Within r2SCAN+rVV10, parallel-stacked bilayer WS2 along the AbA BcB → AbA CaC sliding path (P⊥ = 4 GPa, sites bottom → top, anions uppercase) (remark: this method missed its lab check) is found to have a width of a shear domain wall (Frenkel-Kontorova model) of 2.85 nm.
parallel two-layer InSe with the top layer sliding from BccB to CaaC over an AbbA bottom layer (ε_biaxial = +1%, registry given bottom first, anions in caps) was studied in LDA (remark: the same calculation in r2SCAN+rVV10 missed its lab check), where its width of a shear domain wall (Frenkel-Kontorova model) equals 3.14 nm.
a parallel bilayer of WSe2 sliding from AbA BcB to AbA CaC stacking (at +1% biaxial strain, sites lettered from the bottom, anions in capitals) was studied in rev-vdW-DF2 (remark: the same calculation in r2SCAN+rVV10 missed its lab check; sensitive to the choice of valence shells), where its width of a shear domain wall (Frenkel-Kontorova model) equals 3.91 nm.
a parallel-aligned BN homobilayer undergoing in-plane interlayer translation from Ab Bc to Ab Ca registry (ε_biaxial = -2%, registry given bottom first, anions in caps) was studied in optB86b-vdW (remark: the same calculation in r2SCAN+rVV10 missed its lab check; sensitive to the choice of valence shells), where its width of a shear domain wall (Frenkel-Kontorova model) equals 6.98 nm.
a bilayer of α-In2Se3 (fourfold side down) on α-In2Se3 (fourfold side up) sliding from AcBbA BcCaB to AcBbA CaAbC stacking (under a vertical pressure of 0.5 GPa, sites lettered from the bottom, anions in capitals) was studied in rev-vdW-DF2 (remark: the same calculation in r2SCAN+rVV10 missed its lab check; a layer's own planes slip at some shifts, so it may keep its form only by symmetry; sensitive to the choice of valence shells), where its width of a shear domain wall (Frenkel-Kontorova model) equals 3.05 nm.